Cl₂Fr₅I₃ in C2/m, no. 12 | HSE | mean distance from Cl to its 6 nearest neighbours: 3.690 Å